Compound; Case; Method; Remark; Ligand uptake energy (negative = exothermic) [eV]
SrF2(111) facet; reaction Sr(NH2)* + F* + NH3(g) → Sr(NH2)2* + HF(g) at a top Sr atom (originally bonded to 7 F), periodic surface cell, 1.29 nm² in area; RPBE//r2SCAN+rVV10; not checked against measurements; 2.04